Relaxed structures from a DFT study of N on O's site near the interface of Al2O3 on GaN(0001)

They can include metastable forms and reference structures, such as a clean host or a free molecule. Learned potentials proposed many of the starting structures, and made any amorphous part.

A periodic cell (Al52Ga75H4N76O78, charge +2, net moment 1 μB), relaxed in r2SCAN:
285
Lattice="11.4785 0 0 -0.4415 11.47 0 -0.3313 -0.3754 23.6772" pbc="T T T"
N 8.793 2.488 0.145
N 2.567 4.053 0.076
N 10.99 4.829 0.149
N 7.911 5.536 0.054
N 6.98 8.598 0.131
N 3.891 9.423 0.141
N 0.989 10.442 0.103
N 6.585 0.22 0.249
N 3.546 1.01 0.195
N 4.769 6.32 0.161
N 1.71 7.149 0.214
N 0.38 1.795 0.254
N 10.077 7.886 0.281
N 9.221 10.925 0.308
Ga 7.417 3.788 0.708
Ga 5.278 1.573 0.783
Ga 2.197 2.287 0.808
Ga 10.502 3.08 0.83
Ga 4.346 4.528 0.764
Ga 1.262 5.305 0.801
Ga 9.619 6.048 0.826
Ga 6.586 6.79 0.77
Ga 3.513 7.631 0.822
Ga 0.366 8.424 0.786
Ga 5.686 9.867 0.8
Ga 11.397 0.031 0.895
Ga 8.342 0.765 0.88
Ga 8.706 9.12 0.893
Ga 2.724 10.743 0.934
N 5.243 1.501 2.732
N 2.142 2.261 2.743
N 7.429 3.776 2.688
N 4.337 4.534 2.717
N 1.259 5.324 2.737
N 6.556 6.829 2.723
N 3.467 7.616 2.748
N 0.391 8.416 2.716
N 5.67 9.897 2.743
N 11.425 -0.035 2.794
N 8.321 0.73 2.795
N 10.527 3.024 2.762
N 9.645 6.07 2.761
N 8.745 9.136 2.805
N 2.606 10.678 2.825
Ga 6.545 0.214 3.4
Ga 3.481 1.012 3.415
Ga 0.38 1.763 3.42
Ga 8.748 2.526 3.401
Ga 5.678 3.278 3.377
Ga 2.578 4.045 3.395
Ga 10.972 4.806 3.406
Ga 7.868 5.55 3.373
Ga 4.789 6.317 3.364
Ga 1.699 7.106 3.385
Ga 10.09 7.86 3.386
Ga 6.976 8.608 3.407
Ga 3.923 9.383 3.428
Ga 0.832 10.167 3.436
Ga 9.197 10.92 3.43
N 6.532 0.205 5.336
N 3.444 0.976 5.348
N 8.746 2.5 5.343
N 5.656 3.261 5.318
N 2.554 4.024 5.338
N 10.955 4.785 5.346
N 7.857 5.55 5.316
N 4.768 6.321 5.31
N 1.675 7.082 5.326
N 10.081 7.845 5.328
N 6.976 8.618 5.343
N 0.36 1.728 5.352
N 3.891 9.379 5.355
N 0.8 10.137 5.359
N 9.194 10.91 5.361
Ga 4.329 4.535 5.947
Ga -0.078 -0.058 6.005
Ga 8.297 0.71 5.984
Ga 5.211 1.48 5.977
Ga 2.117 2.239 6.001
Ga 10.512 2.998 5.99
Ga 7.416 3.772 5.971
Ga 1.234 5.301 5.992
Ga 9.619 6.059 5.962
Ga 6.535 6.827 5.957
Ga 3.442 7.59 5.967
Ga 0.357 8.351 5.992
Ga 8.752 9.116 5.978
Ga 5.654 9.897 5.989
Ga 2.563 10.656 5.99
N -0.08 -0.087 7.945
N 8.283 0.686 7.928
N 5.179 1.466 7.914
N 2.095 2.213 7.95
N 10.506 2.968 7.939
N 7.399 3.754 7.912
N 4.314 4.527 7.883
N 9.595 6.038 7.906
N 6.526 6.834 7.897
N 3.421 7.585 7.909
N 0.344 8.324 7.934
N 8.752 9.104 7.92
N 5.63 9.902 7.926
N 2.534 10.637 7.927
N 1.211 5.278 7.953
Ga 8.724 2.47 8.543
Ga 5.623 3.245 8.528
Ga 2.567 3.998 8.533
Ga 7.825 5.544 8.544
Ga 4.759 6.312 8.502
Ga 6.966 8.632 8.525
Ga 6.505 0.219 8.584
Ga 3.426 0.936 8.579
Ga 0.333 1.68 8.609
Ga 10.895 4.764 8.558
Ga 1.671 7.069 8.575
Ga 10.058 7.805 8.565
Ga 3.861 9.374 8.55
Ga 0.788 10.094 8.602
Ga 9.186 10.893 8.567
N 4.751 6.315 10.428
N 6.462 0.262 10.537
N 3.389 0.906 10.529
N 8.707 2.463 10.476
N 5.595 3.244 10.463
N 2.58 3.976 10.486
N 10.852 4.743 10.527
N 7.772 5.534 10.497
N 10.046 7.76 10.511
N 6.955 8.673 10.458
N 3.84 9.374 10.487
N 9.193 10.889 10.505
N 0.309 1.63 10.593
N 1.679 7.024 10.556
N 0.786 10.014 10.555
Ga 1.199 5.209 10.975
Ga 2.097 2.194 11.109
Ga 10.445 2.928 11.109
Ga 7.36 3.723 11.052
Ga 4.344 4.553 11.078
Ga 6.48 6.874 11.059
Ga 3.464 7.592 11.084
Ga 8.748 9.114 11.053
Ga 5.604 9.936 11.094
Ga 8.267 0.674 11.17
Ga 5.103 1.517 11.2
Ga 9.507 6.019 11.196
Ga 0.316 8.232 11.222
Ga 2.514 10.598 11.203
Ga -0.533 11.261 11.257
H 8.348 0.613 12.697
O 1.065 4.957 12.803
O 6.495 7.38 12.84
O 1.846 2.354 12.938
O 7.26 3.325 12.873
O 3.835 7.528 12.898
O 9.009 8.948 12.882
O 5.269 10.038 12.91
O 4.66 1.933 13.015
O 4.719 4.735 12.95
O 8.928 6.087 13.028
O -0.289 10.62 13.035
O 10.372 2.971 13.058
O 0.172 7.785 13.114
O 2.497 10.787 13.087
Al 8.07 7.661 13.604
Al 0.559 3.451 13.668
Al 5.581 3.288 13.786
Al 5.229 8.425 13.807
Al 8.691 2.85 13.857
Al 4.017 6.073 13.881
Al 0.827 6.323 13.883
Al 10.521 9.164 13.979
Al 4.075 10.934 14.003
Al 2.958 2.283 14.345
Al 1.064 11.041 14.272
O 8.584 1.276 14.698
Al 9.326 5.646 14.712
O 2.418 6.119 14.708
O -0.337 5.294 14.823
O 9.538 7.542 14.938
O 6.913 8.6 14.865
O 0.348 0.761 15.01
O 4.213 9.432 15.01
O 5.522 0.467 15.07
O 4.14 3.455 15.075
O 8.944 3.997 15.145
O 5.015 6.827 15.095
O 3.076 0.663 15.181
O 6.66 2.968 15.242
O 1.411 3.098 15.205
O 0.616 9.495 15.188
O 9.388 10.206 15.187
Al 10.097 0.476 15.275
Al 7.006 1.178 15.613
O 7.536 5.941 15.731
Al 7.886 9.669 15.921
Al 6.432 7.29 16.112
Al 7.462 4.198 16.307
Al 0.575 2.022 16.409
Al 2.515 6.437 16.436
Al 4.472 0.844 16.55
Al -0.148 5.159 16.608
O 7.239 11.108 16.602
O 10.262 1.562 16.664
O 0.777 6.669 16.746
Al 9.457 7.531 16.689
Al 4.07 9.167 16.701
Al 4.305 3.844 16.791
Al 0.868 8.697 16.753
O 2.67 8.126 16.859
O 9.761 5.85 17.07
O 7.959 8.315 17.1
O 6.168 1.479 17.254
O 10.61 8.684 17.348
O 0.154 3.64 17.432
O 5.896 4.45 17.408
O 3.191 5.144 17.427
O 5.349 8.06 17.371
O 3.803 2.285 17.496
O 3.973 10.761 17.523
O 1.321 1.161 17.703
O 8.527 3.765 17.783
Al 9.543 2.364 18.012
Al 7.162 0.406 18.119
O 1.423 9.675 18.261
Al 1.585 -0.118 18.733
Al 9.055 5.297 18.734
O 8.613 1.053 18.813
Al 9.943 8.743 18.97
Al 5.102 7.681 19.085
Al 5.915 4.611 19.215
Al 3.457 2.275 19.26
Al 0.367 3.445 19.304
O 9.532 7.048 19.278
O 5.923 10.836 19.308
O 10.695 2.111 19.382
O 2.191 3.575 19.392
Al 2.941 5.269 19.359
O 4.666 5.993 19.419
O 1.654 6.555 19.425
Al 1.946 8.364 19.441
O 3.748 8.822 19.398
O 8.871 10.095 19.386
Al 4.079 10.656 19.404
O 10.726 4.878 19.453
O 3.136 0.453 19.558
O 7.536 5.14 19.739
Al 10.078 0.447 19.765
O 4.914 3.218 19.817
O 0 8.37 19.848
Al -0.205 6.538 19.872
O 6.53 8.168 19.94
Al 7.193 9.758 19.874
O -0.178 11.066 19.954
Al 0.193 9.652 21.113
O 1.917 8.803 21.202
O 0.542 3.579 21.309
O 3.071 5.099 21.288
O 9.431 0.63 21.448
O 6.802 2.037 21.404
O 3.889 10.679 21.362
O 3.321 2.159 21.489
O 8.997 3.845 21.596
O 5.833 4.794 21.591
O 10.824 6.273 21.606
O 7.298 9.803 21.637
Al 5.367 2.957 21.664
Al 7.626 5.137 21.679
O 7.998 6.927 21.74
O 4.779 7.682 21.698
O 10.013 9.191 21.728
Al 8.42 2.123 21.941
Al 2.234 3.614 21.86
Al 6.626 8.113 21.878
Al 3.537 9.014 21.943
Al 3.123 0.405 22.03
Al 10.642 4.479 21.952
Al 4.483 5.913 21.977
Al 9.624 7.475 22.136
Al 8.823 10.479 22.181
N 0.878 10.639 22.512
H 6.28 -0.137 22.905
H 0.015 1.385 22.912
H 1.367 6.759 22.871
N 5.31 2.921 23.665

A periodic cell (Al52Ga75H4N76O78, charge +2, net moment 1 μB), relaxed in r2SCAN:
285
Lattice="11.4785 0 0 -0.4415 11.47 0 -0.3313 -0.3754 23.6772" pbc="T T T"
N 0.745 10.07 0.031
N 2.544 4.006 0.06
N 7.878 5.471 0.071
N 6.952 8.563 0.132
N 3.884 9.379 0.147
N 6.525 0.174 0.228
N 0.323 1.671 0.211
N 8.733 2.446 0.172
N 10.968 4.737 0.168
N 4.748 6.291 0.17
N 1.676 7.057 0.257
N 10.023 7.778 0.347
N 9.137 10.869 0.337
Ga 5.153 1.486 0.678
Ga 2.137 2.207 0.703
Ga 7.356 3.731 0.733
Ga 2.51 10.621 0.716
Ga 10.469 2.981 0.832
Ga 4.317 4.489 0.764
Ga 1.234 5.23 0.826
Ga 6.566 6.751 0.778
Ga 3.472 7.587 0.819
Ga 5.654 9.826 0.824
Ga 10.945 11.328 0.84
Ga 8.28 0.719 0.893
Ga 9.582 5.954 0.863
Ga 0.317 8.328 0.864
Ga 8.669 9.054 0.918
N 5.162 1.439 2.649
N 2.099 2.201 2.661
N 7.379 3.721 2.704
N 4.297 4.493 2.712
N 6.523 6.785 2.73
N 3.423 7.567 2.747
N 2.519 10.624 2.675
N 8.267 0.684 2.804
N 10.489 2.958 2.761
N 1.221 5.255 2.754
N 9.602 5.994 2.792
N 0.339 8.321 2.782
N 8.705 9.078 2.828
N 5.629 9.851 2.751
N 10.938 11.367 2.762
Ga 3.412 0.93 3.34
Ga 5.619 3.211 3.346
Ga 6.483 0.178 3.377
Ga 0.346 1.688 3.381
Ga 8.708 2.475 3.403
Ga 2.542 3.971 3.372
Ga 10.937 4.737 3.418
Ga 7.822 5.494 3.388
Ga 4.751 6.278 3.362
Ga 1.665 7.038 3.404
Ga 10.042 7.791 3.412
Ga 6.934 8.565 3.419
Ga 3.849 9.36 3.369
Ga 0.784 10.104 3.409
Ga 9.159 10.873 3.42
N 6.492 0.177 5.318
N 3.405 0.928 5.293
N 0.332 1.685 5.327
N 8.716 2.464 5.346
N 5.62 3.216 5.296
N 2.525 3.974 5.322
N 7.823 5.511 5.33
N 4.738 6.286 5.309
N 1.648 7.035 5.342
N 3.845 9.353 5.314
N 0.768 10.097 5.343
N 10.927 4.74 5.358
N 10.041 7.8 5.353
N 6.939 8.585 5.353
N 9.161 10.874 5.357
Ga 4.299 4.496 5.931
Ga 11.371 -0.096 5.991
Ga 8.261 0.673 5.972
Ga 5.164 1.442 5.952
Ga 2.089 2.192 5.978
Ga 10.488 2.953 5.986
Ga 7.38 3.73 5.966
Ga 1.21 5.254 5.99
Ga 9.589 6.015 5.974
Ga 6.505 6.793 5.96
Ga 3.413 7.565 5.952
Ga 0.327 8.312 5.988
Ga 8.719 9.084 5.981
Ga 5.609 9.867 5.966
Ga 2.526 10.622 5.973
N -0.1 -0.108 7.939
N 8.261 0.665 7.921
N 5.152 1.447 7.896
N 2.078 2.189 7.936
N 10.49 2.944 7.941
N 7.381 3.732 7.915
N 4.296 4.507 7.874
N 9.578 6.014 7.92
N 6.51 6.815 7.9
N 3.403 7.571 7.899
N 0.325 8.305 7.936
N 8.732 9.085 7.926
N 5.604 9.884 7.911
N 2.512 10.621 7.916
N 1.195 5.255 7.955
Ga 8.708 2.446 8.541
Ga 5.605 3.224 8.517
Ga 2.55 3.976 8.525
Ga 4.74 6.298 8.489
Ga 6.944 8.617 8.519
Ga 3.84 9.359 8.542
Ga 6.482 0.202 8.567
Ga 3.408 0.916 8.572
Ga 0.32 1.657 8.603
Ga 10.881 4.743 8.563
Ga 7.808 5.526 8.55
Ga 1.655 7.05 8.567
Ga 10.039 7.786 8.567
Ga 0.769 10.076 8.597
Ga 9.166 10.876 8.565
N 4.744 6.321 10.415
N 6.451 0.264 10.522
N 3.387 0.905 10.531
N 8.708 2.453 10.482
N 5.595 3.242 10.458
N 2.575 3.974 10.483
N 10.849 4.742 10.539
N 7.768 5.535 10.512
N 10.038 7.759 10.519
N 6.945 8.673 10.456
N 3.827 9.374 10.483
N 9.185 10.887 10.508
N 0.309 1.623 10.595
N 1.672 7.021 10.555
N 0.78 10.014 10.559
Ga 7.364 3.72 11.043
Ga 1.197 5.209 10.982
Ga 2.095 2.193 11.105
Ga 10.45 2.925 11.107
Ga 4.344 4.559 11.059
Ga 6.469 6.877 11.065
Ga 3.457 7.591 11.081
Ga 8.738 9.113 11.057
Ga 5.594 9.94 11.08
Ga 8.254 0.666 11.176
Ga 5.101 1.521 11.196
Ga 9.504 6.024 11.211
Ga 0.311 8.232 11.22
Ga 2.51 10.599 11.206
Ga -0.541 11.257 11.257
H 8.298 0.592 12.706
O 1.088 4.988 12.824
O 6.499 7.408 12.845
O 1.881 2.378 12.94
O 7.305 3.361 12.878
O 4.774 4.791 12.908
O 3.844 7.54 12.896
O 9.01 8.97 12.893
O 5.265 10.068 12.896
O 4.684 1.978 13.027
O -0.288 10.636 13.049
O 10.417 3.001 13.063
O 8.959 6.141 13.064
O 0.187 7.822 13.124
O 2.505 10.824 13.097
Al 8.067 7.689 13.618
Al 0.606 3.467 13.672
Al 5.63 3.351 13.764
Al 5.227 8.457 13.792
Al 8.751 2.916 13.859
Al 4.034 6.084 13.887
Al 0.845 6.363 13.894
Al 10.521 9.171 13.996
Al 4.099 10.993 14.007
Al 3.028 2.335 14.324
Al 1.069 11.041 14.255
O 8.664 1.345 14.702
O 2.431 6.194 14.727
Al 9.359 5.728 14.757
O -0.307 5.369 14.873
O 6.929 8.643 14.873
O 0.418 0.782 15.037
O 4.168 3.604 15.004
O 9.595 7.624 14.996
O 4.223 9.47 14.992
O 5.62 0.484 15.057
O 5.029 6.855 15.104
O 3.189 0.731 15.182
O 1.458 3.13 15.214
O 8.992 4.056 15.155
O 0.637 9.537 15.236
O 9.43 10.241 15.196
Al 10.153 0.508 15.294
O 6.688 3.021 15.251
Al 7.081 1.234 15.602
O 7.585 6.007 15.693
Al 7.919 9.711 15.916
Al 6.452 7.329 16.111
Al 7.523 4.258 16.301
Al 0.649 2.046 16.425
Al 2.52 6.549 16.448
Al 4.571 0.913 16.523
O 7.348 11.187 16.594
O 10.347 1.56 16.702
Al 4.362 4.005 16.71
Al -0.127 5.218 16.655
Al 4.093 9.22 16.678
O 0.8 6.719 16.826
Al 9.52 7.638 16.766
Al 0.895 8.806 16.831
O 2.654 8.251 16.888
O 9.779 5.935 17.113
O 7.984 8.384 17.123
O 6.231 1.509 17.259
O 3.891 2.427 17.37
O 5.959 4.589 17.353
O 3.237 5.263 17.415
O 5.353 8.115 17.364
O 0.149 3.659 17.451
O 10.682 8.757 17.494
O 4.01 10.805 17.502
O 1.443 1.248 17.759
O 8.597 3.809 17.788
Al 9.656 2.426 18.026
Al 7.274 0.47 18.109
O 1.41 9.829 18.442
Al 2.016 0.067 18.765
Al 9.117 5.35 18.766
O 8.676 1.147 18.852
Al 3.633 2.471 19.122
Al 5.112 7.744 19.084
Al 5.981 4.727 19.16
Al 10.103 8.803 19.16
O 6.08 10.817 19.235
Al 0.443 3.478 19.331
O 2.269 3.664 19.348
O 10.803 2.099 19.419
Al 2.975 5.381 19.361
O 4.702 6.061 19.407
O 9.629 7.112 19.358
O 3.766 8.891 19.444
Al 4.286 10.692 19.38
O 3.591 0.678 19.47
O 10.796 4.922 19.462
O 1.7 6.687 19.509
O 9.016 10.178 19.467
Al 1.925 8.522 19.643
O 5.034 3.343 19.729
O 7.59 5.185 19.745
Al 7.307 9.719 19.834
Al 10.051 0.531 19.886
O 6.586 8.155 19.898
Al -0.143 6.574 19.969
O 0.083 8.45 20.129
O 1.545 0.321 20.612
N 0.337 -0.324 20.813
O 0.593 3.613 21.291
O 3.078 5.177 21.284
O 4.024 10.725 21.294
O 6.756 2.057 21.393
O 1.987 8.996 21.405
O 9.336 0.633 21.517
O 3.495 2.348 21.45
Al 5.341 3.01 21.643
O 8.997 3.814 21.601
O 5.829 4.823 21.611
O 7.264 9.79 21.602
Al 3.264 0.568 21.676
Al 7.618 5.106 21.707
O 10.821 6.237 21.671
O 4.815 7.704 21.682
O 7.967 6.886 21.759
O 9.902 9.107 21.812
Al 0.247 9.469 21.805
Al 2.277 3.681 21.86
Al 6.635 8.101 21.874
Al 8.35 2.122 21.986
Al 10.648 4.434 21.982
Al 4.495 5.946 22
Al 3.658 9.089 21.982
Al 9.574 7.397 22.212
Al 8.758 10.447 22.22
H 6.256 -0.213 22.885
H -0.07 1.285 22.87
H 1.318 6.673 22.916
N 3.054 0.519 23.579
N 5.261 2.874 23.663

A periodic cell (Al52Ga75H4N76O78, charge +1), relaxed in r2SCAN:
285
Lattice="11.4785 0 0 -0.4415 11.47 0 -0.3313 -0.3754 23.6772" pbc="T T T"
N 7.914 5.492 0.03
N 3.55 0.884 0.08
N 8.809 2.428 0.1
N 2.58 3.978 0.069
N 11.018 4.747 0.099
N 6.986 8.555 0.129
N 3.906 9.371 0.134
N 6.602 0.162 0.235
N 4.782 6.274 0.164
N 1.716 7.03 0.245
N 0.836 10.022 0.228
N 10.081 7.808 0.289
N 9.208 10.88 0.299
Ga 5.262 1.483 0.727
Ga 2.247 2.169 0.739
Ga 10.558 2.961 0.669
Ga 7.424 3.739 0.685
Ga 4.36 4.473 0.754
Ga 1.281 5.21 0.803
Ga 9.622 5.978 0.801
Ga 6.595 6.746 0.762
Ga 3.51 7.577 0.806
Ga 5.685 9.818 0.805
Ga 2.602 10.616 0.823
Ga 8.352 0.709 0.868
Ga 0.37 8.288 0.89
Ga 8.714 9.066 0.884
Ga 11.013 11.302 0.877
N 10.572 2.923 2.636
N 5.235 1.438 2.693
N 2.15 2.189 2.688
N 7.443 3.714 2.668
N 4.346 4.479 2.71
N 1.269 5.243 2.737
N 9.649 5.987 2.744
N 6.564 6.774 2.719
N 3.463 7.556 2.743
N 5.671 9.842 2.745
N 8.321 0.673 2.784
N 0.378 8.294 2.807
N 8.751 9.07 2.804
N 2.581 10.611 2.757
N 10.979 11.361 2.788
Ga 5.684 3.212 3.348
Ga 6.541 0.165 3.382
Ga 3.477 0.928 3.369
Ga 0.397 1.679 3.38
Ga 8.776 2.465 3.352
Ga 2.589 3.965 3.372
Ga 10.981 4.717 3.362
Ga 7.872 5.487 3.362
Ga 4.793 6.267 3.355
Ga 1.708 7.02 3.411
Ga 10.078 7.776 3.407
Ga 6.979 8.555 3.404
Ga 3.906 9.337 3.396
Ga 0.827 10.083 3.423
Ga 9.199 10.86 3.42
N 6.534 0.165 5.323
N 3.444 0.925 5.316
N 0.364 1.681 5.324
N 8.762 2.459 5.309
N 5.664 3.215 5.299
N 2.561 3.969 5.323
N 10.957 4.725 5.317
N 7.86 5.503 5.31
N 4.775 6.278 5.306
N 1.683 7.022 5.349
N 10.07 7.788 5.348
N 6.976 8.573 5.344
N 3.886 9.337 5.336
N 0.799 10.086 5.356
N 9.193 10.861 5.357
Ga 4.335 4.491 5.933
Ga 8.302 0.67 5.967
Ga 5.207 1.437 5.957
Ga 2.121 2.188 5.983
Ga 10.521 2.949 5.982
Ga 7.425 3.725 5.958
Ga 1.235 5.241 5.987
Ga 9.623 6.002 5.965
Ga 6.542 6.783 5.959
Ga 3.449 7.549 5.966
Ga 0.355 8.299 5.993
Ga 8.751 9.071 5.986
Ga 5.651 9.856 5.976
Ga 2.561 10.612 5.98
Ga -0.518 11.367 5.994
N -0.081 -0.113 7.94
N 8.286 0.661 7.916
N 5.176 1.443 7.899
N 2.094 2.186 7.937
N 10.508 2.942 7.935
N 7.407 3.73 7.909
N 4.316 4.504 7.874
N 9.599 6.006 7.913
N 6.534 6.805 7.904
N 3.426 7.56 7.91
N 0.34 8.295 7.939
N 8.753 9.074 7.93
N 5.63 9.875 7.918
N 2.533 10.613 7.92
N 1.208 5.247 7.953
Ga 8.727 2.441 8.546
Ga 5.625 3.223 8.52
Ga 2.569 3.971 8.529
Ga 4.764 6.289 8.507
Ga 6.967 8.607 8.536
Ga 3.862 9.352 8.547
Ga 6.505 0.197 8.572
Ga 3.425 0.913 8.574
Ga 0.334 1.653 8.61
Ga 10.894 4.738 8.577
Ga 7.835 5.521 8.569
Ga 1.672 7.045 8.575
Ga 10.057 7.774 8.587
Ga 0.786 10.068 8.603
Ga 9.185 10.866 8.572
N 4.758 6.313 10.434
N 6.458 0.258 10.522
N 3.387 0.905 10.525
N 8.71 2.447 10.483
N 5.596 3.245 10.455
N 2.582 3.971 10.482
N 10.848 4.74 10.549
N 7.787 5.532 10.534
N 10.043 7.747 10.538
N 6.954 8.666 10.469
N 3.836 9.371 10.483
N 9.189 10.874 10.511
N 0.307 1.62 10.595
N 1.679 7.024 10.557
N 0.783 10.008 10.557
Ga 1.202 5.209 10.977
Ga 2.093 2.192 11.118
Ga 10.448 2.921 11.123
Ga 7.363 3.715 11.052
Ga 4.344 4.554 11.087
Ga 6.483 6.872 11.097
Ga 3.466 7.59 11.091
Ga 8.745 9.103 11.092
Ga 5.6 9.934 11.092
Ga 8.261 0.658 11.181
Ga 5.104 1.518 11.192
Ga 0.313 8.233 11.245
Ga 2.511 10.597 11.202
Ga 9.509 6.023 11.289
Ga -0.539 11.25 11.271
H 8.311 0.571 12.708
O 1.09 5.003 12.807
O 1.833 2.401 12.939
O 7.258 3.352 12.873
O 6.505 7.397 12.868
O 3.841 7.558 12.904
O 9.003 8.953 12.921
O 5.256 10.069 12.9
O 4.658 1.969 12.997
O 4.721 4.779 12.955
O -0.303 10.63 13.046
O 10.373 3.015 13.066
O 8.98 6.145 13.147
O 0.173 7.818 13.134
O 2.487 10.824 13.081
Al 0.55 3.519 13.683
Al 8.07 7.678 13.684
Al 5.576 3.322 13.783
Al 5.236 8.467 13.829
Al 8.696 2.946 13.876
Al 4.021 6.116 13.91
Al 0.831 6.362 13.891
Al 4.069 10.987 13.993
Al 10.495 9.172 14.059
Al 1.047 11.068 14.263
Al 2.94 2.33 14.35
O 8.591 1.355 14.692
O 2.412 6.175 14.734
O -0.296 5.325 14.841
Al 9.34 5.78 14.924
O 6.895 8.659 14.873
O 0.355 0.814 15.002
O 4.218 9.504 15.012
O 5.523 0.517 15.054
O 4.128 3.511 15.06
O 4.999 6.904 15.126
O 9.543 7.67 15.119
O 3.085 0.709 15.172
O 6.643 3.009 15.242
O 1.421 3.146 15.205
O 8.926 4.077 15.16
O 0.622 9.548 15.205
O 9.387 10.286 15.185
Al 10.097 0.542 15.263
Al 7.011 1.215 15.604
O 7.476 5.999 15.732
Al 7.919 9.685 15.93
Al 6.428 7.378 16.168
Al 7.426 4.263 16.286
Al 0.586 2.072 16.402
Al 4.473 0.901 16.539
Al 2.502 6.532 16.457
Al -0.116 5.217 16.618
O 7.242 11.143 16.576
O 10.282 1.606 16.669
Al 4.046 9.249 16.697
Al 4.283 3.924 16.775
O 0.762 6.742 16.828
O 2.646 8.228 16.813
Al 0.876 8.782 16.79
O 9.74 5.858 16.933
Al 9.48 7.633 17.085
O 7.869 8.357 17.126
O 6.145 1.492 17.242
O 0.157 3.682 17.421
O 5.872 4.519 17.388
O 3.17 5.221 17.426
O 5.273 8.138 17.419
O 10.647 8.932 17.42
O 3.804 2.352 17.466
O 3.919 10.831 17.564
O 1.404 1.258 17.682
O 8.495 3.833 17.759
Al 9.531 2.454 17.973
Al 7.141 0.411 18.096
O 1.447 9.737 18.335
Al 1.562 -0.043 18.707
Al 9.047 5.351 18.679
O 8.546 1.175 18.755
O 9.581 7.132 18.985
Al 5.019 7.737 19.127
Al 10.379 9.398 19.106
Al 3.456 2.373 19.211
Al 5.912 4.675 19.193
Al 0.357 3.507 19.288
O 5.92 10.819 19.281
O 10.652 2.191 19.375
O 2.19 3.651 19.375
O 10.718 4.942 19.399
Al 2.916 5.361 19.376
O 4.643 6.036 19.429
O 8.798 10.191 19.37
Al 4.07 10.711 19.444
O 1.678 6.67 19.5
O 3.675 8.88 19.573
O -0.409 11.068 19.581
Al 9.942 0.532 19.691
O 3.063 0.556 19.665
O 7.54 5.197 19.72
Al 1.813 8.512 19.661
O 4.932 3.274 19.758
Al -0.267 6.644 19.79
Al 7.189 9.707 19.825
O 6.49 8.141 19.945
O 0.03 8.391 19.981
O 0.556 3.628 21.265
O 3.054 5.162 21.307
O 9.373 0.661 21.4
O 6.776 2.072 21.37
O 1.867 9.194 21.401
O 3.95 10.802 21.356
H 0.376 0.944 21.521
O 3.448 2.324 21.497
O 10.772 6.291 21.541
Al 5.336 2.984 21.633
O 8.992 3.854 21.566
O 5.832 4.82 21.577
Al 7.636 5.158 21.648
O 7.303 9.78 21.606
O 8.04 6.954 21.719
O 4.779 7.705 21.719
O 10.078 9.298 21.795
Al 3.109 0.583 21.873
Al 8.392 2.139 21.898
Al 2.237 3.671 21.859
Al 10.637 4.503 21.895
Al 6.639 8.104 21.871
Al 3.606 9.122 21.942
Al 4.487 5.937 21.983
Al 9.663 7.53 22.142
Al 0.329 9.876 22.08
N 0.891 0.422 22.222
Al 8.794 10.518 22.16
H 6.291 -0.206 22.89
H 1.334 6.674 22.903
N 0.335 1.02 23.594
N 5.321 2.866 23.663
